First-principles data

r2SCAN+D4 run on orthorhombic yttrium barium cuprate (remark: without LO-TO splitting) finished: ω_max(Γ) = 584 cm-1